First-principles data

HfZrTiGeO8 (P2) by GGA-PBEsol => Ti–neighbour distance averaged over the 6 closest atoms 1.974 Å, Ge–neighbour distance averaged over the 6 closest atoms 1.922 Å
TiSnS4 (Imma), (1 1 0) slab, 5.1 Å thick film by PBE+rVV10L => conduction band minimum below the vacuum level 5.19 eV
WMo2Ni2 (C2/m), (1 0 0) slab, 7.9 Å thick film by GGA-PBE => WF 4.31 eV
ordered W0.25Mo0.75 (R-3m), neutral molybdenum vacancy (V_{Mo}), 32-atom host supercell by r²SCAN => average DOS within approximately ±0.4 eV of the Fermi level 0.529 states/eV per atom